r2SCAN meta-GGA run on cobalt disilicide (#225), substrate-free layer, 0.75 nm thick, parallel to the (110) plane, 4 atomic layers finished: optimized spacing between layers 1 and 2, counted from the top surface = 1.836 Å, optimized spacing between layers 2 and 3, counted from the top surface = 1.908 Å, optimized spacing between layers 3 and 4, counted from the top surface = 1.836 Å
r2SCAN meta-GGA run on Cu (Fm-3m), free-standing 1.24 nm thick (111) film, 6 atomic layers, with 9 N atoms/nm² adsorbed in an ordered layer on the top face (remark: the adsorbed layer is unstable against desorbing as molecules) finished: optimized spacing between layers 1 and 2, counted from the top surface = 2.115 Å, optimized spacing between layers 2 and 3, counted from the top surface = 2.065 Å, optimized spacing between layers 3 and 4, counted from the top surface = 2.077 Å